Computed values

Calculations on interstitial H in Nb5Co (Cmmm) with DFT (r2SCAN) yield a ΔM_tot of the cell on adding one H atom of 0.00 Bohr magnetons.
With DFT (r2SCAN), we obtain for RhV7S14 (rhodium vanadium sulfide) (P-3, #147) a bulk modulus K of 60 GPa.
With r2SCAN+D4, we obtain for GeS (R-3m) a magnetic moment per atom of 0.00 μB per atom.
With DFT (r2SCAN), we obtain for a (2 1 1)-oriented surface of Y5Ru3 intermetallic (P4/ncc, #130) an adsorption energy of intact CH4 (r²SCAN) of -0.25 eV.